Formula	Space group	Method	V/N [Å³ per atom]
Ta1 Zn7	Fm-3m	optPBE-vdW	15.7
Br1 Cl2 Ga1	P1	r²SCAN+D3(BJ)	24.7